DFT results

With r2SCAN+rVV10, we obtain for a free-standing (-111) film of 6 cation layers cut from monoclinic (P21/c) HfO2 (with 2 H2O taken up on each face, doped with 2 Al for Hf and 1 O vacancy per 44 Å² cell, dopants in the outermost cation layer) (remark: not checked against measurements; includes a lasting rearrangement of the host) an energy to dissolve Al from α-alumina, with the displaced host cations forming monoclinic HfO2 of 0.409 eV per Al.